Computed values

With PET-OMat-S (machine-learned potential), we obtain for YHfPt4Ge2 (space group P-6m2) a lowest q = 0 optical phonon frequency ν_opt (minus sign if imaginary) of 59.25 cm-1.